Simulation summary

compound & space group & case & functional & Cd magnetic moment [μ_B] & defect relaxation volume [Å3] & minimum Cd-C distance [Å] & minimum Cd-Al distance [Å] & minimum Cd-Ta distance [Å] \\
\hline
hexagonal AlTa2C & No. 194 & substitutional Cd on the Ta site & r2SCAN & 0 & 5.1 & 2.56 & 2.65 & 3.10 \\